Calculated properties

[mBEEF] tetragonal AlRh6Zr (P4/mmm): DOS within ~0.2 eV of EF = 0.703 states/eV per atom
[DFT-HSE06] rhombohedral PbCaLi2Cl6 (R3), -3% [0001] uniaxial strain: mean transverse normal strain = 0.527 %
[rev-vdW-DF2] monoclinic ordered TiS1.25Te0.75 (Pm): formation energy per atom = -1.20 eV/atom
[BEEF-vdW] cubic Ga12W (Im-3) (remark: doubtful: this method may have relaxed the cell to another structure than the given one): atomic volume = 18.8 A^3/atom
[BEEF-vdW] orthorhombic AuCuPt2Mn4 (C222) (remark: doubtful: it includes the strain energy of another functional's geometry): formation energy per atom = -0.26 eV/atom
[SCAN+rVV10] orthorhombic ordered Si1.5Ge0.5C (Cmc21), +1% [100] uniaxial strain: CBM effective mass = 0.31 m₀
[PBEsol+DMFT] C15 Co2Ti (Fd-3m): maximum dynamically screened moment of a d shell in the paramagnetic state = 0.226 μB, largest unscreened (instantaneous) d-shell local moment = 1.634 μB, quasiparticle mass enhancement factor m*/mb = 1.401
[AM05] orthorhombic Sn4CuLiZrHf (Pmm2) (remark: doubtful: it includes the strain energy of another functional's geometry): formation energy per atom = -0.32 eV/atom